First-principles data

Formula & System & Theory & Remark & Result \\
\hline
reaction Ru(EtCp)(dmpd)* → Ru(EtCp)* + dmpd* on Ru(10-11) & dmpd: 2,4-dimethylpentadienyl & RPBE//rev-vdW-DF2 & the path may rise further; only an estimate, as no saddle converged; the reactant is unbound in this method, so this means little & activation barrier from the adsorbed reactant 0.54 eV \\
RP-phase Sr₃Ti₂O₇ co-doped with 1 La at the Sr site and 1 Sc at the Ti site per 2 f.u. & lowest arrangement found, stress-free, space group P1, the ideal Ruddlesden-Popper cell's axes a ≤ b, single domain at 0 K and fixed strain & LDA & the same calculation in r2SCAN+rVV10 missed its lab check; the cell is polar, so this may be a frozen ferroelectric's response & lowest principal static permittivity 23.7; middle principal static permittivity 51.9; highest principal static permittivity 76.0 \\
ZB Al₀.₇₅Sc₀.₂₅N containing zirconium dopants on 12.5% of cation sites and compensating cation vacancies at a site fraction of 4.17% & fully relaxed, single Al₂₈Sc₁₂Zr₆N₄₈ SQS & PBEsol & not checked against measurements & energy relative to the wurtzite phase 152.0 meV per formula unit \\
a single Mg adatom on Cu(100) & - & RPBE & the same calculation in r2SCAN+rVV10 missed its lab check on metal adatoms & adsorption energy from the free atom (negative if bound) -1.340 eV \\
Ta in place of one Si atom 4.5 Å below the Si-terminated CoSi2(111) surface & - & BEEF-vdW on rescaled rev-vdW-DF2 geometries & the same calculation in rev-vdW-DF2 missed its lab check on pure metals; the thin clean slab is slightly more stable with its upper planes slid & substitution energy (Ta taken from solid Ta, Si returned to solid Si) 0.59 eV; segregation energy (from the like site 6.1 Å deep, negative if this site is favored) 0.02 eV \\
Ce-substituted ZrO₂ with the tetragonal P42/nmc structure and an Ce cation fraction of 6.25% & ε_xx = ε_yy = +3% referred to the polar phase's (111) plane, this phase's own lowest-energy orientation, one SQS realization, Zr₃₀Ce₂O₆₄ & r²SCAN+rVV10 & this method missed its lab check; the tetragonal cell is distorted, and is tetragonal only on average & mean static permittivity (at fixed strain) 31.4; static permittivity normal to the film (at fixed strain, with its fourfold axis at about 55° to the film's normal) 26.7; lowest principal static permittivity (at fixed strain) 20.9; middle principal static permittivity (at fixed strain) 31.3; highest principal static permittivity (at fixed strain) 42.0 \\
a-In–Ga–Zn–O with cation ratio In:Ga:Zn = 2:1:1 & O atom (neighbours Zn at 1.96 Å (which has 4 O), Zn at 2.23 Å (5 O), In at 2.24 Å (4 O), In at 2.28 Å (6 O); 2.89 Å from the defect) at an O vacancy holding one H (charge +1; as H on metal; the missing O was bonded to 2 In and 1 Ga; nearest metals In at 2.1 Å, In at 2.4 Å, Zn at 2.6 Å, Ga at 2.7 Å and Zn at 3.1 Å) & HSE06 ΔSCF on r²SCAN geometries & not checked against measurements; a learned potential made the glass; without the cell's charged background, about 0.2 eV higher per unit of positive charge & core-level O 1s binding-energy shift (relative to its element's mean in the defect-free film) 0.14 eV \\
HCl adsorbate on hydroxylated α-phase Al₂O₃(1-102) with surface densities of 4.1 nm⁻² terminal OH and 4.1 nm⁻² bridging OH & coverage 0.82 per nm², reacted: split into Cl (on Al) and H (on O), 1 Cl-H bond opened & r²SCAN+rVV10 & - & nonlocal dispersion term of the adsorption energy -0.19 eV \\
B diffusing along a symmetric Σ5 (310)[001] tilt boundary in BCC tungsten & - & r2SCAN & this method missed its lab check & energy of the substitutional B above the most stable state of B there 2.81 eV; energy of the interstitial B above the most stable state of B there 0.00 eV \\
AlCl₃ adsorbed on TiN(111) terminated by a complete O layer on the sites of the next N layer & adsorbed without dissociation, 1.08/nm² & rev-vdW-DF2 & not checked against measurements; an idealized termination; counts from the monomer, though the vapour can be largely dimers; a bond of the surface opens & adsorption energy (negative if bound) -1.33 eV \\
dangling bond on an N atom bonded to three Ga, near the Al₂O₃–Al₀.₂₅Ga₀.₇₅N(0001) interface & 1.2 Å deep in Al₀.₂₅Ga₀.₇₅N, interface 2, N-face (000-1) Al₀.₂₅Ga₀.₇₅N/Al₂O₃ & TASK & one site in one model; the same calculation in HSE06 failed its lab check on Si and SiC & transition level above valence band of Al0.25Ga0.75N (0/-1) 0.96 eV \\
pair of neutral Ne and Ge atoms in vacuum & lowest electronic state found, head-on collision, vs. center-of-mass energy & scalar-relativistic r²SCAN & not checked against measurements & distance of closest approach (at 1000 eV) 0.4295 Å; distance of closest approach (at 3000 eV) 0.2818 Å \\
amorphous InGaO_x (In/Ga = 3/1) & O atom (bonded to 3 In; 3.70 Å from the defect) at an O vacancy (charge 0; the missing O was bonded to 1 In and 2 Ga; nearest metals Ga at 2.0 Å, In at 2.0 Å, Ga at 2.7 Å, Ga at 3.2 Å and In at 3.5 Å) & HSE06 on r²SCAN geometries & such values missed their lab check; a learned potential made the glass & quadrupole coupling C_Q of ¹⁷O 6.12 MHz \\
a shorted capacitor of wurtzite GaN (0001) between C-ended TaC(111) electrodes & 8 cation planes thick, rock-salt TaC strained to fit the film, single domain & PBEsol with a finer k-mesh on r²SCAN+rVV10 geometries & the same calculation in HSE06 missed its lab check; an interface reacted; in GaN, electron barriers came out too high and hole barriers too low & electron barrier (interface that the polarization points away from) 0.49 eV; electron barrier (interface that the polarization points toward) 1.25 eV; hole barrier (interface that the polarization points away from) 1.41 eV; hole barrier (interface that the polarization points toward) 0.66 eV \\
gas-phase reaction WHCl5 → WCl5 + H & - & CCSD(T)//PBE0-D3(BJ) & not checked against measurements; spin-orbit coupling is treated only roughly & bond dissociation enthalpy at 298 K 140.2 kJ/mol \\
gaseous RuCp(SiH3)(CO)2 & name: dicarbonyl(cyclopentadienyl)(silyl)ruthenium & ωB97M-V without VV10//ωB97X-D3(BJ) & not checked against measurements & mean static electronic polarizability 21.1 Å³ \\
AlMe2(OiPr) adsorbed on a free monolayer of h-BN & adsorbed without dissociation, 0.74/nm² & r²SCAN+rVV10 & - & net Bader charge on the adsorbate 0.04 e; vacuum level shift on adsorption -0.28 eV \\
first transition state in the aqueous cleavage of the Si-H bond of SiH(GeH3)2-H (a cluster model of SiGe) by HF & 3 further explicit waters, etchant at 1 mol/L, associative path; at this point: Si-F forms and 2 H transfers & ωB97M-V/SMD//B3LYP-D4 & - & Si-H Wiberg bond order (bond to the leaving group) 0.91; intrinsic atomic orbital charge on the central Si 0.57 e; intrinsic atomic orbital charge on the leaving H -0.17 e; Si-F Wiberg bond order (forming bond) 0.27 \\
gaseous Si(CF3)4 & name: tetrakis(trifluoromethyl)silane & ωB97X-D3(BJ) & - & Si-C distance (center to ligand) 1.926 Å; smallest C-Si-C angle 109 degrees; largest C-Si-C angle 110 degrees \\
SiF₂N(CH₃)₂ on tetragonal WSi₂(112) with Si termination & - & RPBE//rev-vdW-DF2 & the same calculation in rev-vdW-DF2 missed its lab check & formation energy (against CH4(g), NH3(g), SiH4(g), HF(g) and H2(g)) -0.92 eV \\
CH₂N* → HCN* + H* on Mo(321) & - & optB88-vdW//rev-vdW-DF2 & the same calculation in rev-vdW-DF2 missed its lab check & activation barrier from the adsorbed reactant 0.72 eV \\
vacant oxygen site near the boundary between amorphous Al₂O₃ and the (-201) face of β-phase Ga₂O₃ & site in the amorphous Al₂O₃ film, 5.4 Å off interface 2, CN = 3 (Al) & HSE06 & one site in one model; shallow levels aren't counted; a lower structure may be missing & stable charge across the gap of β-Ga2O3 2 e \\
a shorted capacitor of wurtzite Al0.67Sc0.33N (0001) between Pt(111) electrodes & 8 cation planes thick, ordered alloy with zigzag chains of the rarer cation, fcc Pt strained to fit the film, abrupt single-domain model, with Mg in place of all the outermost cations at its top interface, polarized toward the top interface, polarity named as it started, planes counted from the interface that the polarization points away from & r²SCAN+rVV10 & not checked against measurements; the film didn't stay uniform, so its phase and any polarization are only the starting ones & density of states at the Fermi level in cation plane 1 0.020 per eV per cation; density of states at the Fermi level in cation plane 2 0.0028 per eV per cation; density of states at the Fermi level in cation plane 3 0.00032 per eV per cation; density of states at the Fermi level in cation plane 4 6e-05 per eV per cation; density of states at the Fermi level in cation plane 5 0.00013 per eV per cation; density of states at the Fermi level in cation plane 6 0.00028 per eV per cation \\
gas-phase reaction Zr(NiPr2)(OMe)3 → ZrH(OMe)3 + iPrN=CMe2 & - & ωB97M(2)//PBE0-D3(BJ) & not checked against measurements & reaction enthalpy at 298 K 167.5 kJ/mol \\
gaseous IrCl(NH2) & name: amidochloroiridium & binary-encounter-Bethe (BEB) theory on Hartree-Fock orbitals with an ωB97M-V threshold & not checked against measurements; Hartree-Fock's electronic state may differ from DFT's; a ground state's spin is unsure & total electron-impact ionization cross section at 10 eV 0.146 Å²; total electron-impact ionization cross section at 12 eV 0.655 Å²; total electron-impact ionization cross section at 15 eV 2.15 Å²; total electron-impact ionization cross section at 20 eV 4.74 Å²; total electron-impact ionization cross section at 30 eV 8.20 Å²; total electron-impact ionization cross section at 50 eV 11.0 Å² \\
splitting of chemisorbed SiH₂I₂ into adsorbed SiH₂I and an iodine adatom on Si-terminated C54-type TiSi₂(111) & - & harmonic transition-state theory on optB88-vdW//rev-vdW-DF2 & the same calculation in rev-vdW-DF2 missed its lab check on barriers; it probably has a faster way to split & log10 of the backward rate constant in s⁻¹ (300 °C, per site at unit coverages) 1.4; log10 of the reaction probability per collision from the gas (300 °C) -2.9 \\
F on O's site in amorphous InGaZnO4 (cooled at 270 K/ps) & at an O site originally bonded to Zn at 1.93 Å, In at 2.06 Å, In at 2.13 Å, Fermi level at the conduction band minimum, against ½F2 and ½O2 & HSE06 (relaxed in HSE06) & a learned potential made the glass; not checked against measurements; one site in one model & formation energy (charge +1) -1.49 eV; formation energy (charge -1) 0.59 eV \\
pair of neutral Ar and Ca atoms in vacuum & lowest state found, E(AB) − E(A) − E(B) & scalar-relativistic Hartree-Fock & not checked against measurements & interaction energy (0.2 Å apart) 7105.8 eV; interaction energy (0.25 Å apart) 4573.3 eV; interaction energy (0.3 Å apart) 3082.8 eV; interaction energy (0.35 Å apart) 2116.6 eV; interaction energy (0.4 Å apart) 1507.3 eV; interaction energy (0.45 Å apart) 1111.5 eV \\
a-In–Ga–Zn–O with cation ratio In:Ga:Zn = 1:4:1 & Ga atom (bonded to 4 O; 3.28 Å from the defect) at an O vacancy (charge 0; the missing O was bonded to 1 In and 2 Ga; nearest metals In at 1.1 Å, Ga at 1.5 Å, Ga at 3.2 Å, Ga at 3.3 Å and Ga at 3.4 Å) & LAK on r²SCAN geometries & such values missed their lab check; a learned potential made the glass; includes a lasting rearrangement of the glass & quadrupole coupling C_Q of ⁷¹Ga -15.4 MHz \\
(101) surface of α-cristobalite SiO₂ with 4.9 Q³ silanols/nm² & band of the torsion of OH bonded to Hf (one mode per cell) at the reacting site before the step Hf-O-H* + SiH3(NiPr2) → Hf-O-SiH3* + HNiPr2 (earlier: HfCl4 binds at O-H and loses Cl as HCl, then H2O replaces the grafted group's Cl with OH, releasing HCl (three times)), cell covering 1.6 square nanometres & r²SCAN+rVV10 & not checked against measurements; less sure, as it couples to atoms that were held & infrared intensity (per cell, field normal to the surface) 24 km/mol \\
MgCp2 adsorbed on bare Ir(111) & adsorbed without dissociation, 0.98/nm² & r²SCAN+rVV10 & this method missed its lab check; partly dissociated, with a bond stretched by over 18% & adsorption energy (negative if bound) -2.09 eV \\
antipolar Pbca-HfO₂ with 3.12% of the host cations replaced by calcium and 1.56% of the oxygen sites left vacant to compensate & ε_xx = ε_yy = -1% referred to the polar phase's (111) plane, this phase's own lowest-energy orientation, one SQS realization, Hf₃₁CaO₆₃ & PBEsol & not checked against measurements & shortest edge of the pseudocubic cell 4.986 Å; middle edge of the pseudocubic cell 5.049 Å; longest edge of the pseudocubic cell 5.210 Å \\